1. S solute atom at the [001] symmetric tilt Σ5 (210) grain boundary in face-centred cubic Ag, substituted for Ag where the boundary is most open, one solute atom per 0.75 nm² of grain boundary: r2SCAN meta-GGA (remark: this method missed its lab check) segregation energy from a substitutional site in bulk Ag (negative if bound) -0.34 eV
2. OH-terminated amorphous TiO2 (4.1 OH nm⁻²), reaction Ru(tmm)(CO)3 → Ru(tmm)(CO)2* + CO (Ru(tmm)(CO)3 = tricarbonyl(trimethylenemethane)ruthenium) at a full inhibitor layer of bis(dimethylamino)dimethylsilane (bound by SiMe2(NMe2)2 + H* → SiC4H12N* + C2H7N; 2.0 per nm²), supercell area of 1.46 nm²: r2SCAN+rVV10 (remark: not checked against measurements; one patch of a glass that a learned potential made) transition-state energy (relative to the separated reactants) 1.28 eV, activation barrier (from the adsorbed state) 1.90 eV, shift of the transition-state energy by the inhibitor (inhibited less uninhibited surface, each at its best site) 0.30 eV, reaction energy (from the separated reactants to the adsorbed products) 1.03 eV, reaction energy (from the separated reactants to the separated products) 1.34 eV
3. amorphous In-Ga-Zn-O (In:Ga:Zn = 1:3:6), O atom (bonded to 1 Ga and 2 Zn; 3.14 Å from the defect) at an O vacancy (charge 0; the missing O was bonded to 1 In, 2 Ga and 1 Zn; nearest metals Ga at 1.6 Å, Ga at 1.7 Å, Zn at 1.8 Å, In at 2.8 Å and Ga at 3.2 Å): r2SCAN meta-GGA (remark: not checked against measurements; a learned potential made the glass; with the core hole its sign may differ) initial-state O 1s binding-energy shift (relative to its element's mean in the defect-free film) -0.01 eV, initial-state O 1s binding-energy shift (relative to the same atom without the defect) 0.00 eV
4. Se-doped InAs (F-43m, 5.6×10²⁰ cm⁻³, 3.12% of As sites substituted), periodic dopant array, charge state q = 0, cell fixed to the undoped r2SCAN+rVV10 lattice, no SOC: HSE06 on r2SCAN geometries (remark: not checked against measurements; the sampled k-points may miss some valleys) Fermi level above the conduction band edge (undoped host with as many electrons in jellium) 1.378 eV
5. L12 Ga3Sc (space group Pm-3m), r²SCAN geometry: LAK mean Fermi velocity 9.67 ×10⁵ m/s
6. dissociation of adsorbed AlBrI into adsorbed AlI and Br on the Al/Sc-terminated Al3Sc(111) surface: RPBE//rev-vdW-DF2 activation barrier from the adsorbed reactant 0.12 eV
7. amorphous In-Ga-Zn oxide (In:Ga:Zn = 3:2:1), O atom (neighbours In at 2.05 Å (which has 5 O), In at 2.11 Å (4 O), In at 2.16 Å (5 O), Zn at 2.42 Å (4 O); 2.49 Å from the defect) at an O vacancy holding one H (charge 0; as H on metal; the missing O was bonded to 1 In, 1 Ga and 1 Zn; nearest metals Zn at 1.9 Å, Ga at 1.9 Å, In at 2.2 Å, Ga at 3.3 Å and Ga at 3.8 Å): r2SCAN meta-GGA (remark: not checked against measurements; a learned potential made the glass; this form is never the stable one in HSE06) isotropic ¹⁷O hyperfine coupling -57.2 MHz, principal ¹⁷O hyperfine value (smallest in size) -44.1 MHz, principal ¹⁷O hyperfine value (middle in size) -44.2 MHz, principal ¹⁷O hyperfine value (largest in size) -83.3 MHz
8. OH-terminated amorphous HfO2 (6.7 OH nm⁻²), reaction MeSO3H → O3SMe* + H* (by O-H scission; MeSO3H = methanesulfonic acid), supercell area of 1.19 nm²: r2SCAN+rVV10 (remark: one patch of a glass that a learned potential made) length of the new H-O bond in the product 0.98 Å, length of the new O-Hf bond in the product 2.27 Å
9. the reaction N2H4* → NH2NH* + H* on Ru(0001) precovered with 1.9 (Cp) per nm², 1.59 nm² cell: optB88-vdW//rev-vdW-DF2 (remark: the same calculation in rev-vdW-DF2 missed its lab check on clean surfaces' barriers; any barrier to entering the layer is left out) energy of the transition state relative to the gas-phase reactant -0.38 eV
10. amorphous In-Ga-Zn-O (In:Ga:Zn = 1:2:1), O atom (bonded to 2 In and 1 Zn at 1.91 to 2.09 Å), sample 4, generated by quenching, no defect introduced: LAK on r2SCAN geometries (remark: such values missed their lab check; a learned potential made the glass) quadrupole coupling C_Q of ¹⁷O 5.31 MHz
11. GaAs(110) surface, no adsorbates or surface termination groups, reaction Hf(NMe2)4 → Hf(NMe2)3* + NMe2* (dissociative adsorption), surface supercell of 1.35 nm²: r2SCAN+rVV10 (remark: the saddle may be that of another motion) zero-point correction to the activation barrier (from the adsorbed state) -0.03 eV, zero-point correction to the transition-state energy (relative to the separated reactants) 0.03 eV
12. NiSi (nickel monosilicide) (space group Pnma), freestanding 0.67 nm thick membrane with (010) surface orientation, made, thickness: 4 atomic layers, top-side adsorbate: ordered O at 3.5 atoms/nm², temperature: 300 K, transport direction: [100]: r2SCAN meta-GGA (remark: not checked against measurements) ballistic conductance per width 3.37 G₀/nm, ballistic conductance per cross-sectional area 0.391 ×10¹⁵ S/m², ratio to the bulk's ballistic conductance per area 0.604, ratio to the bulk's conductivity (at the same constant relaxation time) 0.299, ratio to the clean film's ballistic conductance (along the same crystal direction) 0.573